Simulation summary

Co1 O2 Rb1 [#122] / r2SCAN / energy of formation -1.4 eV/atom
Cl3 Cs1 Li2 [#71] / r2SCAN / energy of formation -2.1 eV/atom